Simulation summary

CuC4NH3I (space group P-1), sheet, 1 layer / HSE06+D3 / thickness excluding van der Waals radii 5.522 angstrom / a-axis length 4.253 angstrom / lattice constant b 8.975 angstrom
niobium molybdenum selenide NbMo2Se6 (space group Cm), atomically thin sheet, N = 2 layers / rev-vdW-DF2 / calculated band-gap energy 0.00 eV
Ga2TeSe (space group P3m1), atomically thin sheet, N = 2 layers / r2SCAN+D3(BJ) (remark: doubtful) / electron affinity χ 3.66 eV
fluorite calcium fluoride, rhodium at the calcium position (Rh(Ca)), 1/8 substitution / GGA-PBEsol / total magnetic moment per cell 3 μ_B / largest local spin magnetic moment μ_spin 2.446 μ_B
hcp cobalt / HSE (remark: doubtful: the cells may be in different spin or electronic states, so their differences needn't come from the stated change) / magnetic moment per atom 1.86 μB/atom; vs measured: saturation moment per atom 1.73 μB (bulk value)
ZrAuGa intermetallic (space group P-6m2), (11-20) facet, film thickness 6.5 Å / GGA-PBEsol / mean density of states in a window of roughly ±0.2 eV centred on E_F 0.840 states/eV per atom
MoNi3 intermetallic (space group P63/mmc), (10-10) facet, film thickness 13.0 Å / r²SCAN / avg. NN distance r_NN 2.455 angstrom / z_max − z_min of the slab's atomic positions 11.38 angstrom / smallest interatomic separation 2.378 angstrom
sodium beryllium phosphide NaBeP (space group P4/nmm) / PET-OMat-S (machine-learned potential) / bulk elastic modulus 49 GPa